Computed values

- MgSO$_4$ (#31): r²SCAN shear modulus (VRH average) 52.18 GPa, E$_{Hill}$ 130.3 GPa, isotropic Poisson ratio (VRH) 0.248, polycrystalline longitudinal sound velocity 7.035 km s⁻¹, v$_t$ (polycrystal) 4.071 km s⁻¹
- CaLaPdGa (F-43m): GGA-PBEsol lowest zone-center optical phonon frequency (negative if imaginary) 53.92 cm-1